According to r2SCAN ΔSCF, Si on Hf's site next to Ta on Hf's site in HfZrO4 in Pc (polar orthorhombic phase, Hf and Zr in alternate (001) planes, charge +1, atom: O with 1 Si at 1.70 Å, 2 Zr at 2.20 to 2.39 Å and 1 Hf at 2.79 Å, 1.7 Å from the defect) (remark: such values missed their lab check) has an O 1s BE shift referenced to the same crystallographic site in the pristine host of 0.50 eV, an O 1s binding energy minus its site-averaged value in the defect-free lattice of 0.73 eV, an O 1s BE shift due to initial-state effects, relative to the same lattice site in the pristine bulk of 0.32 eV and a core-hole screening component of the oxygen 1s XPS chemical shift vs. the same crystallographic site in the defect-free crystal of 0.18 eV.

According to HSE06 ΔSCF, an O atom (bonded to 3 Hf at 2.06 to 2.26 Å; 4.0 Å from the defect's centre; 3.0 Å into the amorphous HfO2 from the interface) at a Ge dangling bond (backed by three Ge) with added Cl (charge 0; 0.2 Å into the amorphous HfO2 from the interface) in a stack of HfO2 on Ge(001) (remark: atoms' shifts narrowly missed their lab check; one small model of the interface; includes a wider rearrangement of the stack) has an O 1s binding energy shift with respect to the same atom without the defect of -0.29 eV.